DFT results

Task: estimate the r2SCAN+rVV10//rev-vdW-DF2 result for SiH4 adsorbed on Ru/Si-terminated CsCl-type RuSi(110) precovered with 14.4 Si per nm² (0.97 nm² cell) (remark: the same calculation in rev-vdW-DF2 missed its lab check on clean surfaces).
Answer: adsorption energy E<sub>ads</sub> (negative = bound) -0.21 eV

Task: estimate the r2SCAN on HSE06 geometries result for the (Li<sub>i</sub>–Mn<sub>Ga</sub>) defect complex in wurtzite GaN in P6<sub>3</sub>mc (charge 0, spin 5/2, about Cs symmetry, nucleus: Ga with 4 N at 1.92 to 1.96 Å, 3.18 Å from the atom with the most spin, mean of 2 alike).
Answer: e²qQ/h for ⁶⁹Ga -9.42 MHz and Voronoi spin population of the atom 0.010 electrons

Q: What does DD-PBE0 on HSE06 geometries give for Ta<sub>i</sub> in alpha-Al<sub>2</sub>O<sub>3</sub> (charge +1, spin 1, about S6 symmetry, nucleus: O with 4 Al at 1.87 to 2.23 Å and 1 Ta at 2.15 Å, 2.15 Å from the atom with the most spin, mean of 6 alike)?
A: The isotropic part of the ¹⁷O hyperfine tensor is 0.87 MHz, the uniaxial hyperfine constant b of the oxygen-17 nucleus (A∥ = a + 2b) is 2.49 MHz, the ¹⁷O quadrupolar coupling constant C<sub>Q</sub> is -1.45 MHz and the Voronoi spin population of the atom is 0.082 electrons.

Task: estimate the LAK on r2SCAN geometries result for an In atom (bonded to 6 O; 3.38 Å from the defect) at an O vacancy (charge +2; the missing O was bonded to 1 In, 1 Ga and 1 Zn; nearest metals Ga at 1.9 Å, Zn at 2.1 Å, In at 3.0 Å, In at 3.1 Å and In at 3.4 Å) in amorphous In-Ga-Zn-O (In:Ga:Zn = 1:2:1) (remark: such values missed their lab check, which had only other elements; a learned potential made the glass; the structure isn't a minimum in HSE06; includes a lasting rearrangement of the glass).
Answer: ¹¹⁵In C_Q 253 MHz